crystal & system & functional & remark & ΔΔE_TS (covered − clean, each vs. gas phase) [eV] \\
\hline
surface reaction SiHCl₃(a) → SiCl₃(a) + H(a) on the Si termination of NbSi₂(101̄2) in the presence of 13.7 preadsorbed Si atoms per nm² & 1.53 nm² surface supercell & RPBE//rev-vdW-DF2 & the layer has a lower arrangement that the search missed; the surface itself rearranges; the clean surface's value is doubtful & 0.41 \\
reaction Si3H8* → SiH3SiH2* + SiH3* on Si-terminated MnP-type RhSi(011) (axes b < a < c) precovered with 10.1 F per nm² & 1.58 nm² surface supercell & r²SCAN+rVV10//rev-vdW-DF2 & the same calculation in rev-vdW-DF2 missed its lab check on clean surfaces' barriers; the layer has a lower arrangement that the search missed; the surface itself rearranges; counts from the reactant's rearranged layer; the top may be too high, as its layer is in a higher form than the reactant's; may include a further rebuilding of the surface; only an estimate, as no saddle converged; it binds differently on the clean surface; the clean surface's value is doubtful & 0.80 \\
surface reaction MoO₂F₂_ads → MoOF₂_ads + O_ads on Mo(110) with 10.7 × 10¹⁴ cm⁻² of preadsorbed F & 1.12 nm² surface supercell & RPBE//rev-vdW-DF2 & the layer has a lower arrangement that the search missed; the layer rearranges into a higher form than its reference, and a lower one may exist; the clean surface was searched harder than the layer; only an estimate, as no saddle converged & 1.14 \\
reaction Co(acac)2* → Co(acac)* + acac* on Si-terminated CoSi2(111) precovered with 2.7 acac per nm² & 1.49 nm² cell, acac: acetylacetonate & optB88-vdW//rev-vdW-DF2 & the same calculation in rev-vdW-DF2 missed its lab check on clean surfaces' barriers; the barrier may be far too high, as the path may not begin at the reactant's lowest pose; the layer rearranges into a higher form than its reference, and a lower one may exist; the search may have missed a lower arrangement of the layer; it binds differently on the clean surface & 1.89 \\
reaction H₂* → 2 H* on Si-terminated tetragonal WSi₂(112) precovered with 9.6 Cl per nm² & 1.24 nm² surface supercell & rev-vdW-DF2 & this method missed its lab check on clean surfaces' barriers; the barrier may be far too high, as the path may not begin at the reactant's lowest pose; the saddle has no imaginary mode on a rigid slab; the surface itself rearranges; counts from the reactant's rearranged layer; the search may have missed a lower arrangement of the layer; may include a further rebuilding of the surface; DFT didn't follow the whole path; it binds differently on the clean surface & 0.02 \\
elementary step CO₂* → CO* + O* on CO-precovered Ir(211) (9.1 CO/nm²) & 1.09 nm² surface supercell & rev-vdW-DF2 & this method missed its lab check on clean surfaces' barriers; it binds differently on the clean surface & 1.11 \\
the reaction HCOOH* → HCO* + OH* on Rh(111) precovered with 1.3 (Cp) per nm² & 1.57 nm² cell & optB88-vdW//rev-vdW-DF2 & the same calculation in rev-vdW-DF2 missed its lab check on clean surfaces' barriers; the clean surface's cell may differ in width & -0.20 \\
the reaction MoOCl4* → MoOCl3* + Cl* on Si-terminated tetragonal MoSi2(112) precovered with 5.6 I per nm² & 1.24 nm² cell & rev-vdW-DF2 & this method missed its lab check on clean surfaces' barriers; the surface itself rearranges; the layer rearranges into a higher form than its reference, and a lower one may exist; the search may have missed a lower arrangement of the layer; it binds differently on the clean surface & 1.64 \\
reaction Ru(C6H6)(tmm)* → Ru(tmm)* + C6H6* on Ru(0001) precovered with 7.5 CO per nm² & 1.59 nm² cell, tmm: trimethylenemethane & r²SCAN+rVV10//rev-vdW-DF2 & the same calculation in rev-vdW-DF2 missed its lab check on clean surfaces' barriers; the clean surface's value is doubtful; DFT didn't follow the whole path & -0.16 \\
reaction AlH3(N(CH3)3)* → AlH2(N(CH3)3)* + H* on Al-terminated γ-TiAl(110) precovered with 7.3 Br per nm² & 1.37 nm² surface supercell & RPBE//rev-vdW-DF2 & the layer has a lower arrangement that the search missed; the surface itself rearranges; counts from the reactant's rearranged layer; the top may be too high, as its layer is in a higher form than the reactant's; may include a further rebuilding of the surface; it binds differently on the clean surface & 0.25 \\
H loss from SiHCl₃* to form SiCl₃* and H* on the Si-terminated (111) facet of C54-type TiSi₂ already bearing 10.3 Cl adatoms per nm² & 1.36 nm² surface supercell & optB88-vdW//rev-vdW-DF2 & the same calculation in rev-vdW-DF2 missed its lab check on clean surfaces' barriers; the layer has a lower arrangement that the search missed; the barrier may be too high, as the path starts above the reactants' lowest state; the surface itself rearranges; counts from the reactant's rearranged layer; the top may be too high, as its layer is in a higher form than the reactant's; may include a further rebuilding of the surface; a lower path, on which other bonds change too, may exist; the clean surface's value is doubtful & 1.51 \\
surface reaction HCN(a) → CN(a) + H(a) on the Si termination of Mo₃Si(110) in the presence of 17.7 preadsorbed Si atoms per nm² & 1.35 nm² surface supercell & rev-vdW-DF2 & this method missed its lab check on clean surfaces' barriers; the surface itself rearranges; the search may have missed a lower arrangement of the layer; the clean surface was searched harder than the layer; the saddle is mainly another motion than the bond's breaking & 0.60 \\
reaction AlH3(N(CH3)3)* → AlH3* + N(CH3)3* on Al-terminated RuAl(100) precovered with 1.9 dmbd per nm² & 1.61 nm² cell, dmbd: 2,3-dimethylbutadiene & optB88-vdW//rev-vdW-DF2 & the same calculation in rev-vdW-DF2 missed its lab check on clean surfaces' barriers; only an estimate, as no saddle converged; the clean surface's cell may differ in width & 0.29 \\
Al(C₂H₅)₃_ads → Al(C₂H₅)₂_ads + C₂H₅_ads on CuAl₂(001) (θ phase, Al termination, 6.2 preadsorbed I/nm²) & 1.46 nm² surface supercell & optB88-vdW//rev-vdW-DF2 & the same calculation in rev-vdW-DF2 missed its lab check on clean surfaces' barriers; it binds differently on the clean surface & 1.51 \\
reaction SiH3N(CH3)2* → SiH2N(CH3)2* + H* on Si-terminated PtSi(011) (axes b < a < c) precovered with 3.8 N(CH3)2 per nm² & 1.58 nm² surface supercell & rev-vdW-DF2 & this method missed its lab check on clean surfaces' barriers; it binds differently on the clean surface & 0.94 \\
reaction SiHCl3* → SiHCl2* + Cl* on Si-terminated IrSi(011) (axes b < a < c) precovered with 7.6 Cl per nm² & 1.57 nm² surface supercell & rev-vdW-DF2 & this method missed its lab check on clean surfaces' barriers; the layer rearranges into a higher form than its reference, and a lower one may exist; the clean surface's value is doubtful & 1.76 \\
SiHCl₂–Cl bond-breaking step SiHCl₃* → SiHCl₂* + Cl* on Ni-terminated δ-Ni₂Si(100) (b < a < c) with 13.4 Si nm⁻² preadsorbed & 1.05 nm² surface supercell & RPBE//rev-vdW-DF2 & it binds differently on the clean surface & 1.26 \\
elementary step SiHCl₃* → SiCl₃* + H* on the Co/Si-terminated CoSi(100) surface precovered by 1.3 iPr-amd nm⁻² & 1.56 nm² cell, iPr-amd: N,N'-diisopropylacetamidinate & optB88-vdW//rev-vdW-DF2 & the same calculation in rev-vdW-DF2 missed its lab check on clean surfaces' barriers; it binds differently on the clean surface; the clean surface's cell may differ in width; the clean surface's value is doubtful & 0.95 \\
surface step TaBr₅* + Al* → TaBr₄* + AlBr* on the Al-terminated Al₃Ta(110) surface carrying 17.2 preadsorbed Al per nm² & 1.4 nm² surface supercell & RPBE//rev-vdW-DF2 & the saddle has no imaginary mode on a rigid slab; the clean surface was searched harder than the layer & 0.80 \\
SiH₃Cl* → SiH₃* + Cl* on I-precovered, Si-terminated TaSi₂(101̄2) (6.5 I/nm²) & 1.53 nm² surface supercell & rev-vdW-DF2 & this method missed its lab check on clean surfaces' barriers; the barrier may be far too high, as the path may not begin at the reactant's lowest pose; the surface itself rearranges; the search may have missed a lower arrangement of the layer; it binds differently on the clean surface & 2.19 \\
reaction AlH(CH₃)₂* → AlH(CH₃)* + CH₃* on Al/Rh-terminated RhAl(110) precovered with 3.0 PF₃ per nm² & 1.01 nm² surface supercell & rev-vdW-DF2 & this method missed its lab check on clean surfaces' barriers; the layer rearranges into a higher form than its reference, and a lower one may exist; the clean surface's value is doubtful & 0.28 \\
reaction Si2Cl6* → 2 SiCl3* on Ni/Si-terminated NiSi(111) precovered with 1.9 dmap per nm² & 1.54 nm² cell, dmap: 1-dimethylamino-2-propoxide & optB88-vdW//rev-vdW-DF2 & the same calculation in rev-vdW-DF2 missed its lab check on clean surfaces' barriers; the layer has a lower arrangement that the search missed; only an estimate, as no saddle converged; the clean surface's cell may differ in width; the clean surface's value is doubtful & 0.35 \\